Q: What does optB88-vdW//r²SCAN+rVV10 give for the reaction O-H* + HfCpCl3 → O-HfCl3* + CpH (HfCpCl3 = trichloro(cyclopentadienyl)hafnium) at a full inhibitor layer of butanethiol (bound by BuSH + OH* → C4H9S* + H2O; 3.3 per nm²) on OH-terminated amorphous HfO₂ (6.7 OH nm⁻²) (cell footprint 1.19 nm²) (remark: not checked against measurements; an unconfirmed saddle; one patch of a glass that a learned potential made)?
A: The ETS relative to the separated reactants is 0.62 eV, the activation barrier relative to the adsorbed state is 2.07 eV and the ETS(inhibited) − ETS(uninhibited), each at its best site is 1.79 eV.

Q: What does optB88-vdW//r²SCAN+rVV10 give for the reaction O-H* + Ru(tmm)(CO)3 → O-Ru(CO)3(tmm·H)* (Ru(tmm)(CO)3 = tricarbonyl(trimethylenemethane)ruthenium) at a full inhibitor layer of (dimethylamino)trimethylsilane (bound by SiMe3(NMe2) + H* → SiC3H9* + C2H7N; 2.5 per nm²) on OH-terminated α-cristobalite SiO₂(101) (single silanols, 4.9 OH/nm²) (cell footprint 1.63 nm²) (remark: not checked against measurements; from a constrained structure, not a true saddle)?
A: The ETS relative to the separated reactants is 1.65 eV, the activation barrier relative to the adsorbed state is 2.27 eV and the ETS(inhibited) − ETS(uninhibited), each at its best site is 1.29 eV.

Task: estimate the optB88-vdW//r²SCAN+rVV10 result for the reaction Hf(NMe2)4 → C8H23HfN4* + H* (by C-H scission; Hf(NMe2)4 = tetrakis(dimethylamido)hafnium) at a full inhibitor layer of acetone (bound by acetone → C3H5O* + ½ H2; 4.7 per nm²), less one molecule per cell, on clean W(110) (cell footprint 1.48 nm²) (remark: not checked against measurements).
Answer: ETS relative to the separated reactants -0.23 eV, activation barrier relative to the adsorbed state 0.87 eV, ETS(inhibited) − ETS(uninhibited), each at its best site 2.69 eV and reaction energy to the adsorbed products, relative to the separated reactants -0.79 eV

Task: estimate the optB88-vdW//r²SCAN+rVV10 result for the reaction [C3H2N2]H* + HfCl4 → [C3H2N2]HfCl3* + HCl at a full inhibitor layer of imidazole (bound by imidazole → C3H3N2* + ½ H2; 6.1 per nm²), less one molecule per cell, on clean Cu(111) (cell footprint 1.48 nm²) (remark: not checked against measurements).
Answer: ETS relative to the separated reactants 0.87 eV, activation barrier relative to the adsorbed state 1.81 eV and reaction energy from the separated reactants to the separated products 1.04 eV

Task: estimate the r²SCAN+rVV10 result for the reaction RuO4 → RuO3* + O* at a full inhibitor layer of benzenethiol (bound by PhSH → C6H5S* + ½ H2; 1.9 per nm²), less one molecule per cell, on clean Ru(0001) (cell footprint 1.57 nm²) (remark: not checked against measurements; from a constrained structure, not a true saddle).
Answer: ETS relative to the separated reactants -5.31 eV and ETS(inhibited) − ETS(uninhibited), each at its best site -0.05 eV

Task: estimate the rev-vdW-DF2//r²SCAN+rVV10 result for the reaction Mo(cht)(CO)3 → C10H7MoO3* + H* (by C-H scission, on the surface's metal atoms; Mo(cht)(CO)3 = tricarbonyl(cycloheptatriene)molybdenum) at a full inhibitor layer of 3-hexyne (bound by hexyne → C6H9* + ½ H2; 2.8 per nm²) on bare TiN(100) (1.78 nm² cell) (remark: not checked against measurements).
Answer: ETS relative to the separated reactants 2.04 eV, activation barrier relative to the adsorbed state 2.50 eV and ETS(inhibited) − ETS(uninhibited), each at its best site 2.20 eV

Q: What does rev-vdW-DF2//r²SCAN+rVV10 give for the reaction [C4H9S]* + Hf(NMe2)4 → NMe2* + [C4H9S]Hf(NMe2)3 (Hf(NMe2)4 = tetrakis(dimethylamido)hafnium) at a full inhibitor layer of butanethiol (bound by BuSH → C4H9S* + H*; 3.6 per nm²), less one molecule per cell, on clean CoSi₂(111) surface with Si-Co-Si trilayer termination (cell footprint 1.10 nm²) (remark: not checked against measurements)?
A: The ETS relative to the separated reactants is 0.61 eV, the activation barrier relative to the adsorbed state is 1.60 eV, the reaction energy to the adsorbed products, relative to the separated reactants is 0.56 eV and the reaction energy from the separated reactants to the separated products is 0.45 eV.